Computed values

L12 NbZn3, Al_Zn defect, 1 in every 24 substituted
functional: r²SCAN
DOS near E_F (about ±0.4 eV): 0.308 states/eV per atom

PtTe (space group R-3m), Te_i^0 defect, cell size N_atoms = 28
functional: r2SCAN+rVV10
DOS near E_F (about ±0.4 eV): 0.413 states/eV per atom

TaNb2N3 (space group P-6m2), Sb_Nb defect, 1 in every 8 substituted
functional: PW91
remark: doubtful: the average over energy may be far from the value at the Fermi level itself, and can even change the other way
DOS near E_F (about ±0.4 eV): 0.155 states/eV per atom

Cu3Au-type MnPt3, Au_Mn defect, 1 in every 8 substituted
functional: GGA-PBEsol
DOS near E_F (about ±0.4 eV): 0.893 states/eV per atom
spin polarization P close to the Fermi level: 26.25 %
net spin magnetisation per cell: 29.18 Bohr magnetons
maximum atom-resolved spin moment: 3.816 Bohr magnetons